Calculations on (1-102)-oriented α-Al₂O₃ with 1.6 HF/nm² adsorbed on a previously adsorbate-free surface (1.22 nm² surface cell) with r2SCAN+rVV10 (remark: from a provisional projection) yield a mean ICOHP of the intact O–Al back bonds before modification, for surface O bonded to 1 H of the added atoms of -5.51 eV and an avg. ICOHP (O–Al back bonds, intact), after modification, surface O bound to 1 added H of -3.94 eV.